DFT results

Compound	Space group	Case	Method	Remark	Result
La2Y4Sn3O2	I4/mmm	neutral antisite Y on the Sn sublattice (8-fold site), supercell size: 33 atoms	WC	doubtful: the average over energy may be far from the value at the Fermi level itself, and can even change the other way	density of states within about 0.4 eV of the Fermi level 0.767 states/eV per atom
ZrIr2Pd	P4/mmm	neutral Pd-site vacancy, supercell size: 32 atoms	HSEsol	-	density of states within about 0.4 eV of the Fermi level 0.553 states/eV per atom
Ti3VAl2C2	P-3m1	substitutional P on the C site (site 3 of 3), 25% P doping	HISS	-	density of states within about 0.4 eV of the Fermi level 0.321 states/eV per atom
Co2Ru4Ni6Cu3	C2/m	-	HSE	-	density of states within about 0.4 eV of the Fermi level 0.405 states/eV per atom; spin polarisation near the Fermi level -0.80 %; largest spin moment on one atom 2.201 μB
La2Pt4InSi3	P-4m2	neutral In-on-Pt antisite (site 2 of 3), 30-atom cell	HSE	-	density of states within about 0.4 eV of the Fermi level 0.379 states/eV per atom
Ti3AlC	R-3m	Se substituting for C, 1 in 7	SG4	-	density of states within about 0.4 eV of the Fermi level 0.836 states/eV per atom
Rh3NiGa2	P4/mmm	Sn substituting for Ga, 1 in 8	GGA-PBEsol	-	density of states within about 0.4 eV of the Fermi level 0.838 states/eV per atom; spin polarisation near the Fermi level -34.56 %; net spin moment of the cell 5.111 μB; largest spin moment on one atom 0.760 μB
PtPd6Ag	Fm-3m	-	r²SCAN	-	density of states within about 0.4 eV of the Fermi level 1.259 states/eV per atom
PtPdAl	Pnma	substitutional Si on the Al site, sublattice concentration 1/8	GGA-PBEsol	-	density of states within about 0.4 eV of the Fermi level 0.333 states/eV per atom
Au4InSnSb2	I4/mmm	substitutional Pd on the Au site (next to 2 In, 2 Sb and 2 Sn), sublattice concentration 1/16	HSE	doubtful	density of states within about 0.4 eV of the Fermi level 0.418 states/eV per atom
LaZnHfAs3	P21/m	-	HSE12s	-	density of states within about 0.4 eV of the Fermi level 0.091 states/eV per atom
Hf6MnAs2	P-62m	-	PBEsol+SOC	-	density of states within about 0.4 eV of the Fermi level 0.797 states/eV per atom; largest spin moment on one atom 0.788 μB; largest orbital moment on one atom, in size 0.024 μB
Hf2PdNi3Al2	P-4m2	Mn substituting for Ni (site 2 of 3), 1 in 12	GGA-PBEsol	-	density of states within about 0.4 eV of the Fermi level 0.646 states/eV per atom
La3Pd3Ag3Al5Ga	P2	well-separated dopants	optB88-vdW	-	density of states within about 0.4 eV of the Fermi level 0.657 states/eV per atom
Au3SnSb2	I4/mmm	substitutional Mg on the Sn site, sublattice concentration 1/5	r²SCAN	-	density of states within about 0.4 eV of the Fermi level 0.404 states/eV per atom
Nb3Mo5	Im-3m	substitutional Ti on the Nb site, sublattice concentration 1/12	r²SCAN+SOC	-	density of states within about 0.4 eV of the Fermi level 0.579 states/eV per atom
rock-salt InP	Fm-3m	Ta substituting for In, 1 in 16	r²SCAN	-	density of states within about 0.4 eV of the Fermi level 0.348 states/eV per atom
YFeCo3B	P6/mmm	C substituting for B, 1 in 6	r²SCAN+rVV10	-	density of states within about 0.4 eV of the Fermi level 0.697 states/eV per atom; spin polarisation near the Fermi level -46.32 %; net spin moment of the cell 31.43 μB; largest spin moment on one atom 2.949 μB
Y2ZrP3	I4/mmm	-	GGA-PBEsol	doubtful: the average over energy may be far from the value at the Fermi level itself, and can even change the other way	density of states within about 0.4 eV of the Fermi level 0.281 states/eV per atom
NbRuIr2	P4/mmm	substitutional Ag on the Ir site, sublattice concentration 1/16	HISS	-	density of states within about 0.4 eV of the Fermi level 0.356 states/eV per atom
FeV2O4	Fd-3m	substitutional Mn on the vanadium site, sublattice concentration 1/8	r²SCAN	-	density of states within about 0.4 eV of the Fermi level 0.460 states/eV per atom; spin polarisation near the Fermi level 100 %; net spin moment of the cell 2 μB; largest spin moment on one atom 4.056 μB
Ag2CuSnSe4	I-4	neutral Sn-site vacancy, supercell size: 32 atoms	LDA	-	density of states within about 0.4 eV of the Fermi level 0.659 states/eV per atom
Mo12PtGe3	Pmmm	substitutional Sn on the Ge site (site 2 of 2), sublattice concentration 1/6	r²SCAN	-	density of states within about 0.4 eV of the Fermi level 0.513 states/eV per atom
RuRh7Pt4	P-3m1	Al substituting for Pt (site 1 of 2), 25% Al	rev-vdW-DF2	-	density of states within about 0.4 eV of the Fermi level 1.212 states/eV per atom
PtAg	Pmmn	substitutional Au on the Ag site, sublattice concentration 1/16	OFR2	-	density of states within about 0.4 eV of the Fermi level 0.464 states/eV per atom
Al4Zr2C5	R-3m	substitutional Pt on the Al site (site 2 of 2), 6.25% Pt doping	GGA-PBEsol	-	density of states within about 0.4 eV of the Fermi level 0.199 states/eV per atom
HfRuNiSi2	I-4m2	neutral Hf-on-Ru antisite, 25-atom cell	HSE	-	density of states within about 0.4 eV of the Fermi level 0.342 states/eV per atom
ScPt9Sn2	P4/mmm	substitutional Ge on the Sn site, sublattice concentration 1/4	HISS	-	density of states within about 0.4 eV of the Fermi level 0.345 states/eV per atom
WGe2	I4/mmm	-	optB88-vdW	-	density of states within about 0.4 eV of the Fermi level 0.268 states/eV per atom
SrMg2AuGa	I4mm	substitutional Ag on the Mg site, sublattice concentration 1/10	TM	-	density of states within about 0.4 eV of the Fermi level 0.558 states/eV per atom
ScRu2CoGa4	R-3m	Ir substituting for Co, 1 in 4	HSE	-	density of states within about 0.4 eV of the Fermi level 0.251 states/eV per atom
TiGaF6	R-3	substitutional Co on the Ti site, sublattice concentration 1/4	r²SCAN	doubtful	density of states within about 0.4 eV of the Fermi level 0.161 states/eV per atom; spin polarisation near the Fermi level 68.53 %